Q: What does PBEsol give for a (010)-oriented surface of YScInN3 [No. 44] (4.7 Å thick film)?
A: The theoretical band gap is 1.47 eV.

Q: What does SevenNet-0 (machine-learned potential) give for a (001)-oriented surface of ε-FeSi-type NiSi (4.5 Å thick film)?
A: The specific surface energy is 0.74 J/m^2.

Q: What does PBEsol give for a (010)-oriented surface of AlBN2 [No. 8] (8.2 Å thick film)?
A: The nearest-neighbor distance averaged over all atoms is 1.566 Å, the film thickness (nucleus to nucleus) is 7.015 Å and the minimum distance between any two atoms is 1.438 Å.

Q: What does PBE+D3(BJ) give for a sheet of tetradymite-type Sb2SeTe2 [R-3m] (3 layers)?
A: The cleaving energy is 0.46 J/m^2.

Task: estimate the PBEsol result for the (11-20) surface of LiCuClBr [P3m1] (11.6 Å film).
Answer: theoretical band gap 2.29 eV

Q: What does PBEsol give for neutral Pd on the Se site (next to 3 Ta) in a sheet of PdTa2Se5 (32-site supercell)?
A: The geometric thickness (center to center of the outermost atoms) is 4.846 Å, the average outward relaxation of the first-neighbor shell around the defect is 0.019 Å and the maximum change in position of a host atom is 0.170 Å.

Q: What does PBE give for a F substitutional on O (3-fold site) in Mg2C2O3Se3 [No. 5] (1 in every 9 substituted)?
A: The cell length a is 8.534 Å, the cell parameter along the b axis is 7.938 Å, the lattice parameter c is 6.118 Å, the mean distance between the dopant and the closest atom is 1.504 Å and the volume change per atom is 0.686 %.

Task: estimate the PW91 result for Al6P2As3Sb [Cm].
Answer: electron effective mass m* 0.18 m₀

Q: What does PBEsol give for a two-dimensional crystal of ordered AlTe0.5Se0.5?
A: The theoretical largest gap near EF is 1.473 eV and the theoretical highest occupied to lowest unoccupied eigenvalue gap is 1.473 eV.

Task: estimate the PBE result for BN [F-43m].
Answer: polycrystalline P-wave velocity 15.97 km/s, isotropic aggregate VS 10.51 km/s and θD from elastic constants 1889 K
Measurements on it find a longitudinal speed of sound of 16000 m/s, or 16 km/s (zinc blende, orientational average, inelastic X-ray scattering), a transverse speed of sound of 10780 m/s (zincblende, orientational average, from measured elastic moduli) and a Debye temperature of 1730 K (cubic, zinc blende).

Q: What does PBE+D3(BJ) give for neutral As on the Al site (4-fold site) in Al3N2As [No. 44] (30-site supercell)?
A: The density of states within about 0.4 eV of the Fermi energy is 0.109 states/eV per atom.

Task: estimate the vdW-DF-cx result for a neutral O vacancy (site 1 of 2) in NaLaW2O8 [C2] (24-atom cell).
Answer: theoretical largest gap near EF 2.504 eV and theoretical highest occupied to lowest unoccupied eigenvalue gap 1.326 eV
Experimentally, undoped NaLaW2O8 (I41/a) has an optical gap of 4.07 eV (powder, UV absorption spectroscopy).

Task: estimate the PET-OMat-S (machine-learned potential) result for a (010)-oriented surface of pyrite-type PdSe2 (12.5 Å thick film).
Answer: specific surface energy 0.20 J/m^2

Task: estimate the PET-OMat-S (machine-learned potential) result for a (100)-oriented surface of T′-phase La2CuO4 (7.9 Å thick film).
Answer: specific surface energy 0.89 J/m^2

Task: estimate the r2SCAN result for a (010)-oriented surface of ordered Hf0.25Zr0.75O2 [No. 71] (10.4 Å thick film).
Answer: VBM depth below vacuum 7.19 eV

Task: estimate the PBE+D3 result for a (110)-oriented surface of H4NBr phase IV (8.4 Å thick film).
Answer: VBM depth below vacuum 5.43 eV